- BaSrMg4Ag6 intermetallic (space group P6/mmm, No. 191): HISS density of states N(E) averaged over approximately E_F ± 0.4 eV 0.390 states/eV per atom
- Ta10MoW intermetallic (space group P-1, No. 2): HSE density of states N(E) averaged over approximately E_F ± 0.4 eV 0.896 states/eV per atom, mixing enthalpy with respect to C2/m Ta5Mo and C2/m Ta5W 0.361 meV atom⁻¹